At the DFT (r2SCAN) level, MgPdZnGa2 (P21/m) shows an imaginary part of the interband dielectric function at 3 eV of 17 and an imaginary part of the interband dielectric function at 5 eV of 5.2.

At the DFT (r2SCAN) level, Cs3Cu2HgF9 (P-3m1) shows a Fermi-level density of states g(EF) in the presence of SOC of 0.14 per eV per atom.

According to r2SCAN+rVV10 shifted to the HSE06 gap, K2CaEuSb2 (P-4m2) has a calculated onset–gap separation (E_onset − E_gap) of 0.01 eV, a direct absorption onset at α = 10 μm⁻¹ of 3.66 eV, an α_dir(589 nm) of 4.3 per μm and an ideal solar cell efficiency η (thickness L = 0.5 μm, direct absorption) of 25.3 %.

According to DFT (r2SCAN), Ba2Pd6Sb (C2/m) has a density of states at the Fermi level of 0.60 per eV per atom.

At the DFT (r2SCAN) level, ScIn(AsO4)2 (I-4m2) shows a distance to the convex hull of 15 meV/atom, a cohesive energy of the solid of 4.93 eV atom⁻¹ and a calculated density of 5.13 g/cm3.

At the DFT (r2SCAN) level, CaLaAgSi3 (Fmmm) shows an ωp of 2.72 eV, a vF,rms of 3.58 ×10⁵ m/s, a ρ0 × λ of 25.8 ×10⁻¹⁶ Ω m², a plasma frequency along the direction where it is lowest of 2.09 eV, a maximum plasma frequency of 3.36 eV and a ρ × λ (best axis) of 17.2 ×10⁻¹⁶ Ω m².

According to DFT (r2SCAN), HfRhIrAl (F-43m) has a formation energy from the elements of -1.1 eV atom⁻¹.

According to DFT (r2SCAN), Mg2Pb (dimagnesium plumbide) (Pnma) has an imaginary part of the interband dielectric function at 3 eV of 19 and an imaginary part of the interband dielectric function at 5 eV of 3.3.